Within transition-state theory on r2SCAN+rVV10 (no better than guessing on published processes), the initial uptake of tricarbonyl(cycloheptatriene)molybdenum after the inhibitor 3-hexyne (100 Pa; a full layer wherever it stays) on clean Mo(110) vs. amorphous SiO2 with 4.1 OH/nm² (precursor pressure of 10 Pa) (remark: this method missed its lab check on sticking probabilities; first steps on ideal surfaces, not a film's selectivity; one patch of a glass that a learned potential made; the limits are for a further step that takes 1 s or no time; the slab has a lower form; this approach missed its lab check on selectivity; uptake on Mo(110) is rough; uptake on SiO2 may be too low) is found to have a lower bound on log10 of the ratio of uptake rates, Mo(110) to SiO2, at 250 °C of -16.3, a lower bound on log10 of the ratio of uptake rates, Mo(110) to SiO2, at 350 °C of -14.1, an orders of magnitude by which uptake on Mo(110) is faster than on SiO2 at 250 °C, upper limit of -13.6 and an orders of magnitude by which uptake on Mo(110) is faster than on SiO2 at 350 °C, upper limit of -9.8.